PET-MAD-S 1.6 (machine-learned potential) gives Ag2Cl5FSn [I4mm, #107] an ω_max(Γ) of the simulation cell of 579.1 cm^-1. SevenNet-0 (machine-learned potential) predicts that Mn2Al3Ga3 [C222] has an ω_max(Γ) of the simulation cell of 340.9 cm^-1 and an energy of mixing ΔE_mix (reference states: MnAl3 and MnGa3, both in space group I4/mmm) of -2.611 meV per atom. PET-OMat-S (machine-learned potential) gives ordered CaLaIr4As3.5P0.5 [I4mm, #107] an ω_max(Γ) of the simulation cell of 330.0 cm^-1. SevenNet-0 (machine-learned potential) predicts that ordered Cs3PSe2.5S0.5 [Cm, #8] has an ω_max(Γ) of the simulation cell of 454.0 cm^-1 and an energy of mixing ΔE_mix (reference states: Cs3PS3 and Cs3PSe3, both in space group R3m) of -0.467 meV per atom. MACE-MPA-0 (machine-learned potential) gives I9NiPt2 [P321, #150] an ω_max(Γ) of the simulation cell of 146.6 cm^-1. MACE-MPA-0 (machine-learned potential) gives KNa3OBr2 [Immm] an ω_max(Γ) of the simulation cell of 350.7 cm^-1. PET-MAD-S 1.6+D3(BJ) (machine-learned potential) gives Al2GaIn2N7Sc2 [Cm, #8] an ω_max(Γ) of the simulation cell of 709.2 cm^-1. PBEsol gives Cd3Hg2O6Zn [Cm, #8] an ω_max(Γ) of the simulation cell of 647.8 cm^-1.